First-principles data

r²SCAN predicts that TlSnGaF6 (P3) has a V/N of 16 Å³ per atom.
r²SCAN predicts that Zr3CuZn2 (P4mm) has an e-ph resistivity at 300 K (I ∥ ab) of 58.01 micro-ohm cm, a phonon resistivity ρ_ph parallel to c at T = 300 K of 60.70 micro-ohm cm, a total EPC strength λ of 0.518 and an electronic mean free path at T = 300 K of 4.906 nm.
PET-OMat-S+D3(BJ) (machine-learned potential) predicts that ZrTe₂S₆ (C2/m, monoclinic) (remark: without LO-TO splitting) has an ω_max(Γ) of 308 cm⁻¹.
r²SCAN predicts that Mg₃CdTe₂S₂ (Cmm2, orthorhombic) has a directionally averaged hole effective mass (harmonic mean) of 0.508 m_0, a highest phonon frequency at q = 0 for the cell used in the calculation of 309.0 cm⁻¹ and a ΔH_mix relative to Mg₃CdTe₄ (P-43m) and Mg₃CdS₄ (P-43m) of 47.73 meV atom⁻¹.
HSE gives Li2Zn2AsP (Cm) a highest phonon frequency at q = 0 for the cell used in the calculation of 341.4 cm⁻¹ and a ΔH_mix relative to LiZnAs (P63mc) and LiZnP (P63mc) of 3.454 meV atom⁻¹.
r²SCAN gives B2 PtAl (remark: without LO-TO splitting) an ω_max(Γ) of 224 cm⁻¹.
r²SCAN gives LaNi₂P₂ (I4/mmm, tetragonal) (+2% isotropic strain within the (001) plane) a near-Fermi-level density of states (DOS, window half-width ≈ 0.2 eV) of 0.386 states/eV per atom, an orientationally averaged unscreened plasma frequency of 4.123 eV, an ω_p (basal plane) of 3.939 eV, a c-axis Drude plasma frequency of 4.467 eV, a direction-averaged resistivity scaling figure of merit (ρ_0λ) of 15.26 10⁻¹⁶ Ω m² and a ρλ perpendicular to the c-axis of 16.90 10⁻¹⁶ Ω m².
In the lab, HfSe2 (CdI2 type, P-3m1) shows an electronic permittivity of 8.05 (in the basal plane, 298 K, infrared reflectance). In the lab, HfSe2 (P-3m1) shows a refractive index of 2.84 (at 589 nm, only one index listed). GGA-PBEsol predicts that HfSe₂ (Pbca, orthorhombic) (remark: doubtful) has a direction-averaged optical dielectric constant of 15.99 and a mean long-wavelength refractive index of 3.998.
GGA-PBEsol gives Cd₂Zn₂SeTe₃ (R3m, rhombohedral) a directionally averaged hole effective mass (harmonic mean) of 0.179 m_0, a polycrystalline shear modulus in the Voigt-Reuss-Hill approximation of 18.59 GPa, a Young's modulus (Voigt–Reuss–Hill average) of 49.37 GPa, a C11 of 76.29 GPa and a C12 of 34.23 GPa.
GGA-PBEsol gives La₂Pd₂O₃N (Fmmm, orthorhombic) a Debye temperature from elastic constants of 385.2 K.
HSE predicts that ScRh2Ge2 (I4/mmm) has a calculated bandgap of 0.0 eV.
rVV10 predicts that Hf₂TaSe₄Te₂ (C2/m, monoclinic) has a calculated bandgap of 0.0 eV.